Calculated properties

Within hybrid DFT (HSE06), W4ReMo3Sn4 (Amm2) (remark: doubtful: it includes the strain energy of another functional's geometry) is found to have a WMoSn–WReSn mixing energy (I4/mmm endmembers as reference) of -9.234 meV per atom. Within hybrid DFT (HSE06), W4Re3MoSn4 (Amm2, no. 38) (remark: doubtful: it includes the strain energy of another functional's geometry) is found to have a WMoSn–WReSn mixing energy (I4/mmm endmembers as reference) of -6.024 meV per atom.